According to DFT-r2SCAN, an interstitial Li atom in diamond-cubic germanium (Fd-3m, No. 227) has a QTAIM charge of the Li atom with the defect in the +1 charge state of 0.87 e.